Calculated properties

| formula | symmetry | system | method | remark | result |
|---|---|---|---|---|---|
| one Ru ad-atom on Ru(0001) covered by 1.0 ML of pseudomorphic Al | - | - | r2SCAN+rVV10 | this method missed its lab check on metal adatoms; the added element's arrangement is assumed | ΔE_ads from the free atom (negative = exothermic) -5.194 eV |
| reaction HCl* → Cl* + H* on Si-terminated C54-TiSi2(111) precovered with 7.3 Cl per nm² | - | supercell area of 1.36 nm² | optB88-vdW//rev-vdW-DF2 | the same calculation in rev-vdW-DF2 missed its lab check on clean surfaces' barriers; the surface itself rearranges; the layer rearranges into a lower form than its reference; the layer has a lower arrangement that the search missed; counts from the reactant's rearranged layer; the top may be too high, as its layer is in a higher form than the reactant's; may include a further rebuilding of the surface | activation barrier relative to the adsorbed reactant 0.31 eV |
| amorphous InGaZnO4 (cooled at 270 K/ps) | - | Ga atom (bonded to 4 O; 3.55 Å from the defect) at an O vacancy (charge 0; the missing O was bonded to 2 In, 1 Ga and 1 Zn; nearest metals Zn at 1.8 Å, In at 1.9 Å, In at 2.7 Å, Ga at 3.3 Å and Ga at 3.5 Å) | LAK on r2SCAN geometries | such values missed their lab check; a learned potential made the glass; includes a lasting rearrangement of the glass | NQCC C_Q for Ga-71 -8.8 MHz |
| α-quartz SiO2 | P3221 | Cu on Si's site, charge 0, spin 3/2, about C2 symmetry, nucleus: Si with 4 O at 1.61 to 1.63 Å, 3.11 Å from the atom with the most spin, mean of 2 alike, the lower in isotropic coupling's size of 2 such | PBEsol on HSE06 geometries | the isotropic part lacks core polarization | Si-29 contact hyperfine constant -1.43 MHz; axial component b of the ²⁹Si hyperfine tensor (A∥ = a + 2b) -0.86 MHz |
| Co at the Ir(111)/TiN(111) coincidence interface with N-terminated TiN | - | 1 solute per 1.02 nm², 16:13 surface unit cell match, twist angle 13.9°, TiN strain 0.8% and 0.8% | RPBE | not checked against measurements; an idealized interface, with no sites tried inside the TiN | impurity segregation energy from substitutional solution in bulk iridium, energetically most favourable site (negative if bound) -0.40 eV |
| antipolar o-ZrO2 (Pbca) | - | film constrained in plane to the (111) net of the polar phase, biaxially strained by 0%, in its own energetically favored orientation | LDA | not checked against measurements | energy above the polar Pca2_1 film -12.7 meV per formula unit |
| monoclinic hafnia | - | Sn_Hf defect, spin state with total moment 1 μB for defect charge +1 and 0 μB for defect charge 0 | DD-r2SCAN | the host itself traps this carrier about as well | transition level ε(+/0) measured from the VBM 0.65 eV; transition level ε(+/0) measured down from the CBM 5.93 eV |
| 4H-silicon carbide | - | interstitial As (As_i) diffusion, path: the lowest for long-range travel within one plane, charge +3 | HSE06 | not checked against measurements | barrier height for migration 1.89 eV; migration volume (positive if pressure raises the barrier) -10.9 Å³; rate of change of the diffusion barrier with equibiaxial tensile strain in the (001) plane 275 meV/%; smallest signed change in migration barrier per unit tensile strain over all orientations, uniaxial stress along [100] 43 meV/%; (∂E_m/∂ε)_max over orientations, uniaxial stress along [100], tension positive 190 meV/% |
| gas-phase ligand exchange between SnCl4 and Si2H6 to form SnHCl3 and SiH3SiH2Cl | - | - | ωB97X-D3(BJ) | - | bond length r(Sn–Cl) (reactant 1, reacting bond) 2.28 angstrom; MBO of the reacting Sn–Cl bond in reactant 1 1.04; atomic charge of Sn in the first reactant from Hirshfeld population analysis 0.56 e; Si–H bond length (reacting bond, second reactant) 1.49 angstrom; Si–H Mayer bond order in the second reactant (reacting bond) 0.95; Hirshfeld partial charge on Si at the reaction site of the second reactant 0.2 e |
| homogeneous gas-phase protolytic reaction between WO2Cl2 and HCOOH producing WO2(HCOO)Cl and HCl | - | - | transition-state theory with Eckart tunneling on ωB97M-V//ωB97X-D3(BJ) | this method missed its lab check on rates; a lower saddle may exist | log10 of the reaction efficiency k/k_coll at 100 °C in the high-pressure limit -9.0; log10 of the reaction efficiency k/k_coll at 200 °C in the high-pressure limit -8.1; log10 of the reaction efficiency k/k_coll at 300 °C in the high-pressure limit -7.5; log10 of the reaction efficiency k/k_coll at 400 °C in the high-pressure limit -7.1 |
| aqueous Si–N hydrolysis (cluster: Si(OH)3-NHBH2, model for: SiBN, reagent: H2O, assisting species: H3PO4) | - | direct mechanism with no adduct intermediate, 3 additional explicit waters, etchant concentration 1 mol/L | ωB97M-V/SMD//B3LYP-D4 | this method missed its lab check; ωB97M-V's Si-N barriers are far below those from measured etch rates | Gibbs free energy barrier at 25 °C (largest rise from the reactants or any preceding minimum) 93.0 kJ/mol; decadic logarithm of the Eyring–Polanyi rate per bond in s⁻¹ at 25 °C with etchant at 1 mol dm⁻³ -3.5; Eyring log(k_2/M⁻¹ s⁻¹) per bond at 25 °C and infinite dilution -3.5 |
| gas-phase dissociation Rh(CO)(CNMe) → Rh(CNMe) + CO | - | CNMe: methyl isocyanide | r2SCAN-D4//ωB97X-D3(BJ) | not checked against measurements | dissociation energy at 0 K 2.06 eV |